Calculated properties

Q: What does TASK give for Be₂SSe (space group #122) (at 4 GPa)?
A: The theoretical smallest direct gap is 3.922 eV.

Task: estimate the r²SCAN result for LiMgCuSn (space group #216) (on the lattice of LiMgPtSn).
Answer: density of states within about 0.2 eV of the Fermi level 0.157 states/eV per atom, mean Fermi velocity 8.354 10⁵ m/s, Drude plasma energy (mean over directions) 4.172 eV and resistivity times mean free path, ρλ (mean over directions) 25.68 10⁻¹⁶ Ω m²

Task: estimate the PET-OMat-S (machine-learned potential) result for WRuAl₂ (space group #38).
Answer: lowest optical phonon at the zone centre (negative if imaginary) 58.98 cm⁻¹

Task: estimate the PBEsol result for Sn2PbSi (space group C2).
Answer: volume 31.9 Å³ per atom

Q: What does r²SCAN give for AuBO2 (space group Fmmm)?
A: The formation energy is -1.45 eV per atom.

Task: estimate the vdW-DF2 result for MgCuAl (space group #74) (at 15 GPa).
Answer: theoretical band gap 0.00 eV

Task: estimate the RPA@r²SCAN result for BaSr (space group P-6m2) (remark: doubtful: it includes the strain energy of another functional's geometry).
Answer: formation energy 0.03 eV per atom

Task: estimate the HSE06 result for AlNiF₆ (space group #148) (on the lattice of CrNiF6).
Answer: theoretical band gap 3.10 eV